DFT results

DFT-r2SCAN gives KCuHfF7 [Cmcm] an electron band mass of 10.00 m₀.